Calculated properties

## Rb2CuSbBr6 (space group I4/m)
HSEsol results
volume: 31 Å³ per atom

## europium platinum silicide EuPt2Si2 (space group P4/nmm)
r²SCAN results
density: 11.16 g/cm³
energy above competing phases: -78 meV/atom
cohesive energy: 5.65 eV/atom
states at Fermi level: 0.66 per eV per atom

## intermetallic YNi3Ga2 (space group P6/mmm)
GGA-PBE results
formation energy: -0.5 eV per atom

## potassium mercury antimonide KHgSb (space group P63/mmc)
HSEsol results
density: 5.91 g/cm³
energy above competing phases: -73 meV/atom